Calculated properties

Calculations on PbGeAs2O8 (space group C2/m, #12) with SevenNet-l3i5 (machine-learned potential) yield a Voigt–Reuss–Hill shear modulus of 38.67 GPa, a VRH Young's modulus of 95.39 GPa, a Hill-averaged Poisson ratio of 0.233, a longitudinal acoustic velocity (polycrystalline average) of 4.497 km/s, a polycrystalline transverse sound velocity of 2.652 km/s and a Debye temperature Θ_D from the average sound velocity of 362.7 K.
With MACE-MPA-0 (machine-learned potential), we obtain for FeIrLaB2 (space group I-4m2, #119) a Voigt–Reuss–Hill shear modulus of 61.67 GPa, a VRH Young's modulus of 155.5 GPa, an elastic constant C11 of 226.3 GPa, an elastic constant C12 of 48.91 GPa, an elastic constant C13 of 65.80 GPa and an elastic constant C33 of 165.0 GPa.
Calculations on GaGeS3 (space group P-31m, #162) with PET-OMAD-S+D3(BJ) (machine-learned potential) yield a volume per atom of 19.2 Å3/atom.
With vdW-DF-C09, we obtain for SnAlTi6 (space group Pmm2, #25) (remark: doubtful: it includes the strain energy of another functional's geometry) a formation energy of -0.28 eV per atom.
Calculations on AgSb2Br12 (space group P-1) (-1.2% biaxial strain in the (001) plane) with r2SCAN+D3(BJ) yield a cell length a of 6.678 Å, a unit cell dimension b of 6.956 Å, a unit-cell edge length c of 11.35 Å, a ρ of 4.786 g/cc, a mean nearest-neighbour distance of 2.566 Å and a smallest first-neighbour distance of bromine of 2.507 Å.
With HSE06, we obtain for Ti3SnC2Se2 (space group P3m1, #156) a theoretical VBM–CBM gap of 0.00 eV.
Calculations on Sb3Ga3N5As (space group P3m1, #156) (at 2 GPa) with r2SCAN+D3(BJ) yield a cell length a of 3.228 Å, a unit-cell edge length c of 22.13 Å, a ρ of 5.984 g/cc, a mean nearest-neighbour distance of 2.039 Å, a smallest first-neighbour distance of gallium of 1.868 Å and a longest Ga–neighbour distance in the first coordination sphere of 1.881 Å.
Calculations on Cu3Bi (space group Pmmn) with PBEsol yield a density of electronic states g(E) within roughly 0.2 eV on either side of the Fermi level of 0.375 states/eV per atom.